- Ge (space group Fd-3m, No. 227), Ge-site Hf impurity at the 30-degree Shockley partial dislocation, Burgers vector 1/6⟨112⟩, line along ⟨110⟩, glide plane (111), core structure: glide set, with its core atoms paired along the line, one defect per 16.1 Å of line: dielectric-dependent r2SCAN hybrid on r2SCAN geometries (remark: the same calculation in r2SCAN missed its lab check in Si; an electronic state is unsure) binding energy to the dislocation in charge state 0 (positive = attractive) 1.02 eV
- GaN (space group P63mc), interstitial F at the threading edge (a-type) dislocation, Burgers vector 1/3⟨11-20⟩, line along [0001], glide plane (1-100), core structure: 5/7 ring, one defect per 10.4 Å of line: dielectric-dependent r2SCAN hybrid on r2SCAN geometries (remark: the same calculation in r2SCAN missed its lab check in Si) E_bind to the dislocation, positive when bound, E_F at 51% of E_g from the valence band maximum, q_core = +1 and q_bulk = -1 4.23 eV
- Cu (space group Fm-3m, No. 225), Cl interstitial at the 60° 1/2⟨110⟩ dislocation, Burgers vector b = 1/2⟨110⟩, ξ = ⟨110⟩, glide on (111), linear defect density of 1 per 7.6 Å: DFT (PBEsol) (remark: the same calculation in r2SCAN missed its lab check) segregation energy to the dislocation, sign chosen so that positive means attraction 2.02 eV
- Mo (space group Im-3m, No. 229), Al replacing Mo at a ⟨100⟩ dislocation of edge character, slip vector ⟨100⟩ on (011), line sense along ⟨011⟩, one defect per 8.9 Å of dislocation length: r2SCAN on PBEsol geometries (remark: this method missed its lab check in other metals) segregation energy to the dislocation, sign chosen so that positive means attraction 0.87 eV
- GaAs (space group F-43m, No. 216), substitutional C on the Ga site at the As-core 90° Shockley partial, Burgers vector 1/6⟨112⟩, line along ⟨110⟩, glide plane (111), core structure: glide set, with the double-period reconstruction, one defect per 16.0 Å of line: r2SCAN meta-GGA (remark: this method missed its lab check in Si; the core shifts or is rebuilt, so it depends on the defects' spacing; includes the potential of a charged line, which depends on the cell) segregation energy from the bulk (charge state +1) to the dislocation core (charge state -1), Fermi level at mid-gap, sign chosen so that positive means attraction 0.87 eV, binding energy to the dislocation in charge state +1 (positive = attractive) 0.42 eV, binding energy to the dislocation in charge state -1 (positive = attractive) 1.77 eV
- W (space group Im-3m, No. 229), substitutional Ni on the W site at the 1/2⟨111⟩ edge dislocation, Burgers vector b = 1/2⟨111⟩, ξ = ⟨112⟩, glide on (110), linear defect density of 1 per 7.7 Å: DFT (PBEsol) (remark: the same calculation in r2SCAN missed its lab check) segregation energy to the dislocation, sign chosen so that positive means attraction 1.81 eV
- Si (space group Fd-3m, No. 227), Si-site In impurity at the 30-degree Shockley partial dislocation, Burgers vector 1/6⟨112⟩, line along ⟨110⟩, glide plane (111), core structure: glide set, with its core atoms paired along the line, one defect per 15.4 Å of line: dielectric-dependent r2SCAN hybrid on r2SCAN geometries (remark: the same calculation in r2SCAN missed its lab check) binding energy to the dislocation in charge state -1 (positive = attractive) 0.52 eV
- Ir (space group Fm-3m, No. 225), substitutional V on the Ir site at the 1/2⟨110⟩ edge dislocation, Burgers vector b = 1/2⟨110⟩, ξ = ⟨112⟩, glide on (111), linear defect density of 1 per 9.4 Å: r2SCAN on PBEsol geometries (remark: this method missed its lab check in other metals) segregation energy to the dislocation, sign chosen so that positive means attraction 0.28 eV
- SiC (space group P63mc), Ti on Si's site at the C core of the Frank partial of vacancy type, 4H polytype, Burgers vector 1/4[0001], line along ⟨11-20⟩, fault plane (0001), lowest core structure found, one defect per 12.3 Å of line: HSE06 on r2SCAN geometries (remark: the same calculation in r2SCAN missed its lab check in Si) defect–dislocation interaction energy, attraction counted as positive, Fermi energy 0.74 eV above the valence band edge 1.85 eV, defect–dislocation interaction energy, attraction counted as positive, Fermi energy 2.27 eV above the valence band edge 1.75 eV
- Ta (space group Im-3m, No. 229), Ti solute substituting for Ta at the screw dislocation with Burgers vector 1/2⟨111⟩, b = 1/2⟨111⟩, line direction ⟨111⟩, defect spacing of 8.5 Å along the line: r2SCAN on PBEsol geometries (remark: this method missed its lab check) segregation energy to the dislocation, sign chosen so that positive means attraction 0.16 eV
- Al (space group Fm-3m), Cr on Al's site at the 1/2⟨110⟩ edge dislocation, Burgers vector 1/2⟨110⟩, line along ⟨112⟩, glide plane (111), one defect per 9.8 Å of line: RPBE on PBEsol geometries (remark: the same calculation in r2SCAN missed its lab check) segregation energy to the dislocation, sign chosen so that positive means attraction 0.03 eV
- ZnO (space group P6_3mc, No. 186), substitutional In on the Zn site at a mixed-type threading dislocation with b = a + c, Burgers vector b = 1/3⟨11-23⟩, ξ ∥ [0001], glide plane (1-100), most stable core structure found, defect spacing of 10.4 Å along the dislocation line: r2SCAN meta-GGA (remark: this method missed its lab check in Si; may not be converged with the cell's size) defect–dislocation interaction energy, attraction counted as positive, Fermi energy 0.11 eV above the valence band edge 0.73 eV, defect–dislocation interaction energy, attraction counted as positive, Fermi energy 1.19 eV above the valence band edge 0.73 eV
- GaP (space group F-43m), Mn on Ga's site at the P core of the 30° Shockley partial, Burgers vector 1/6⟨112⟩, line along ⟨110⟩, glide plane (111), core structure: glide set, with its core atoms paired along the line, one defect per 15.4 Å of line: dielectric-dependent r2SCAN hybrid on r2SCAN geometries (remark: the same calculation in r2SCAN missed its lab check in Si; includes the potential of a charged line, which depends on the cell) binding energy to the dislocation in charge state -1 (positive = attractive) 0.65 eV
- Rh (space group Fm-3m, No. 225), N interstitial at the 1/2⟨110⟩ edge dislocation, Burgers vector b = 1/2⟨110⟩, ξ = ⟨112⟩, glide on (111), linear defect density of 1 per 9.3 Å: DFT (PBEsol) (remark: the same calculation in r2SCAN missed its lab check in other metals) segregation energy to the dislocation, sign chosen so that positive means attraction 1.10 eV
- Nb (space group Im-3m), Ta on Nb's site at the 1/2⟨111⟩ screw dislocation, Burgers vector 1/2⟨111⟩, line along ⟨111⟩, one defect per 8.5 Å of line: RPBE on PBEsol geometries (remark: the same calculation in r2SCAN missed its lab check in other metals; only the best place tried, as it's hardly bound or is repelled) segregation energy to the dislocation, sign chosen so that positive means attraction 0.00 eV
- Ru (space group P6_3/mmc, No. 194), Si_Ru at a basal <a>-type edge dislocation, b = 1/3⟨11-20⟩, line direction ⟨1-100⟩, slip plane (0001), one defect per 9.3 Å of dislocation line: RPBE on PBEsol geometries (remark: the same calculation in r2SCAN missed its lab check in other metals) segregation energy to the dislocation, sign chosen so that positive means attraction 1.20 eV
- Co (space group P6_3/mmc, No. 194), W_Co at a basal <a>-type edge dislocation, b = 1/3⟨11-20⟩, line direction ⟨1-100⟩, slip plane (0001), one defect per 8.7 Å of dislocation line: RPBE (remark: the same calculation in r2SCAN missed its lab check in other metals) segregation energy to the dislocation, sign chosen so that positive means attraction 0.13 eV
- AlN (space group P6_3mc, No. 186), substitutional O on the N site at a mixed-type threading dislocation with b = a + c, Burgers vector b = 1/3⟨11-23⟩, ξ ∥ [0001], glide plane (1-100), most stable core structure found, defect spacing of 10.0 Å along the dislocation line: r2SCAN meta-GGA (remark: this method missed its lab check in Si; may not be converged with the cell's size) defect–dislocation interaction energy, attraction counted as positive, Fermi energy 0.9 eV above the valence band edge 1.67 eV, defect–dislocation interaction energy, attraction counted as positive, Fermi energy 3.58 eV above the valence band edge 2.62 eV
- Ti (space group P6_3/mmc, No. 194), V_Ti at the prism ⟨a⟩ edge dislocation (line along [0001]), slip vector 1/3⟨11-20⟩, slip plane (1-100), dislocation line parallel to [0001], linear defect density 1 per 9.2 Å: DFT (PBEsol) (remark: the same calculation in r2SCAN missed its lab check in other metals) segregation energy to the dislocation, sign chosen so that positive means attraction 1.81 eV